At the r2SCAN level, Ga on Si's site next to S on C's site in 4H-SiC in P63mc (4H polytype, charge +1, on the Si site with 4 C at 1.89 to 1.90 Å and the C site with 4 Si at 1.89 Å) (remark: such values missed their lab check) shows an initial-state C 1s binding-energy shift from the perfect crystal (mean over 3 atoms 2.4 Å from the defect's centre) of 0.04 eV, an initial-state Si 2p binding-energy shift from the perfect crystal (mean over 2 atoms 2.7 Å from the defect's centre) of 0.97 eV, an initial-state Si 2p binding-energy shift from the perfect crystal (one atom 2.8 Å from the defect's centre) of 1.02 eV, an initial-state C 1s binding-energy shift from the perfect crystal (mean over 4 atoms 3.3 Å from the defect's centre) of 0.58 eV, an initial-state Si 2p binding-energy shift from the perfect crystal (mean over 2 atoms 3.6 Å from the defect's centre) of 0.14 eV and an initial-state Si 2p binding-energy shift from the perfect crystal (mean over 2 atoms 3.8 Å from the defect's centre) of 0.14 eV. At the r2SCAN level, the Mg-N pair (Mg_C–N_C) in cubic diamond (C) (defect charge of -1) (remark: such values missed their lab check; one k-point can split like atoms by about 0.3 eV) shows an initial-state C 1s binding-energy shift from the perfect crystal (mean over 3 atoms 1.9 Å from the defect's centre) of 0.58 eV, an initial-state C 1s binding-energy shift from the perfect crystal (mean over 3 atoms 2.3 Å from the defect's centre) of -4.05 eV, an initial-state C 1s binding-energy shift from the perfect crystal (mean over 5 atoms 2.6 Å from the defect's centre) of -0.41 eV, an initial-state C 1s binding-energy shift from the perfect crystal (mean over 2 atoms 2.7 Å from the defect's centre) of -0.95 eV, an initial-state C 1s binding-energy shift from the perfect crystal (mean over 3 atoms 3.1 Å from the defect's centre) of -0.41 eV and an initial-state C 1s binding-energy shift from the perfect crystal (mean over 3 atoms 3.4 Å from the defect's centre) of -1.08 eV.